Computed values

## Li2AgTlCl6 (lithium silver thallium chloride) (space group #146), Ge at the Tl position (Ge_Tl), 1 in 4
r²SCAN+rVV10 results
total magnetization of the cell: 1 μ_B
largest local magnetic moment (spin contribution): 0.259 μ_B

## HfTaN (hafnium tantalum nitride) (space group #129), Bi at the Ta position (Bi_Ta), 1 in 8
r²SCAN+SOC results
density of states within about 0.4 eV of the Fermi energy: 0.487 states/eV per atom

## Zr3CN (space group R3m), neutral Zr vacancy (next to 3 C and 3 N), 35-atom cell
HISS results
remark: doubtful: the average over energy may be far from the value at the Fermi level itself, and can even change the other way
density of states within about 0.4 eV of the Fermi energy: 0.435 states/eV per atom

## Yb-In compound YbIn3, (111)-oriented slab, about 8 Å thick, with Pb for the outermost In
LDA+SOC results
remark: doubtful
density of states within about 0.2 eV of the Fermi energy: 2.383 states/eV per atom

## InAl3P3Sb (space group R3m), Si substituting for Al (next to 4 P), 1 in 12
hybrid DFT (HSE06) results
remark: doubtful: it includes the strain energy of another functional's geometry
substitutional energy: 2.20 eV

## BaSrCa2Sb2O (space group #107), (100) face, 9.6 Å film
DFT (PBEsol) results
electron affinity χ: 2.18 eV

## ordered Hf0.5Zr1.5Pt2AlBi (space group #5)
hybrid DFT (HSE06) results
remark: doubtful: it includes the strain energy of another functional's geometry
Zr2Pt2AlBi–Hf2Pt2AlBi mixing energy (I-42d endmembers as reference): -0.229 meV/atom

## Ca3PdGa3Ge2 (space group P31m), Al substituting for Ge, 1 in 6
r²SCAN+SOC results
remark: doubtful: it includes the strain energy of another functional's geometry
substitutional energy: 1.14 eV

## Ti-Mo-Al compound Ti4MoAl3 (space group #8), neutral Mo on the Al site (Mo_Al) (next to 4 Al, 2 Mo and 6 Ti), 32-atom cell, from the pure elements
hybrid DFT (HSE06) results
remark: doubtful: it includes the strain energy of another functional's geometry
formation energy E_f: 0.97 eV

## MoCu (space group P4/mmm), Nb substituting for Mo, 1 in 16
DFT (LDA) results
remark: doubtful: it includes the strain energy of another functional's geometry
substitutional energy: -0.25 eV

## YAlCO (space group #166), (11-20) face, 3.4 Å film
DFT (r2SCAN) results
surface energy per unit area: 1.53 J m-2

## ordered In1.5Ga0.5S3 (space group #1)
hybrid DFT (HSE06) results
volume per atom: 26.1 Å^3/atom